compound  space group  case  measured  theory  remark  calculated bandgap [eV]
Ga6AlN2As5  Cm  on the lattice of Ga6AlN2P5  -  r2SCAN meta-GGA  -  0.7
Ti2Mn2Co2GaAl  P-4m2  -  -  r2SCAN meta-GGA  doubtful  0.0
ReSTe  F-43m  -3% uniaxial strain along [110]  -  HSE06 hybrid DFT  -  0.3
LiScTaCoCu$_2$Al$_3$  Pm  -1.6% (001) biaxial strain  -  HSE06 hybrid DFT  -  0.0
Cd$_4$SSe$_2$Te  Amm2  -  -  evGW@r2SCAN  -  1.2
NiPbH$_6$  R$\bar{3}$m  +1.2% (10$\bar{1}$0) biaxial strain  -  HSE06 hybrid DFT  -  3.0
V$_3$Si$_4$Ge$_2$  C2  -  -  WC  -  0.0
C16H4Cl4N4  P-1  -  -  HSE06+D3  -  2.4
SnCd$_2$ZnSe$_4$  P1  -  -  LC-ωPBE  -  5.6
FeNiAs  P$\bar{6}$2m  -  -  BEEF-vdW  not the ground state  0.0
Ti$_3$TaNb$_2$GeSi$_2$  Amm2  -  -  HSE03  -  0.0
CaSi$_4$O$_4$  I4$_1$/amd  -  -  B1WC  -  1.8
MgHg2ZnTe4  P3m1  -  -  r2SCAN0  -  1.7
WCo$_2$  C2/m  at 12 gigapascals  -  HSE06 hybrid DFT  -  0.0
TiWCu2Rh2  Imm2  -  -  HSE06 hybrid DFT  -  0.0
SrBi2O6  P-31m  +2% uniaxial strain along [11-20]  unstrained SrBi2O6 (P-31m): optical gap = 2.0 eV (diffuse reflectance)  GW (G₀W₀@r2SCAN)  -  2.8
SrAu$_4$Sn  F$\bar{4}$3m  -  -  MS0  -  0.0
Ca$_2$CrO$_3$Br  P4/nmm  -  -  HISS  not the ground state  4.9
InGeS$_3$  C2/m  at 1 gigapascals  -  GW (G₀W₀@HSE06)  -  2.0
Na$_2$BrI  P4/mmm  -  -  HSE06 hybrid DFT  -  4.9
Co$_2$Cu$_2$In$_2$BiSb  P1  P1-ordered, unlike-pair fraction 67%  -  r2SCAN meta-GGA  -  0.0
Si$_6$CSn$_4$Ge  P1  at 2 gigapascals  -  HSE06 hybrid DFT  -  0.4
CrRu$_2$Ir$_6$  C2/m  +1.6% biaxial strain parallel to (001), zero out-of-plane strain  -  HSE06 hybrid DFT  -  0.0
GaInPAs  I$\bar{4}$m2  -  -  HSE06 hybrid DFT  -  1.0
CoGa$_2$S$_4$ (cobalt thiogallate)  P$\bar{3}$m1  -  -  HSE06 hybrid DFT  -  0.0
ScOs2  Fd-3m  -  ScOs2 (C14, P63/mmc): band gap = 0 eV (a metal, no gap)  HISS  -  0.0
C$_{28}$H$_{24}$N$_2$O$_4$Te$_4$  P$\bar{1}$  -  -  HSE06+D3  -  1.5
Cu6Fe2ZrS8  P-4m2  -  -  DFT (PBEsol)  not the ground state  0.0
ZrPt2Se6  C2/m  +2.4% biaxial strain in the (001) plane, other dimensions held  -  evGW0@PBEsol  -  1.1
InZnVF$_6$  P312  AFM stacking of FM (10$\bar{1}$0) layers  -  DFT (PBEsol)  -  0.0
rutile nickel difluoride  -  -  band gap = 9.0 eV  BLYP  -  1.4
Cs$_2$InBiBr$_6$  Fm$\bar{3}$m  +1% (001) biaxial strain  -  r2SCAN meta-GGA  -  0.9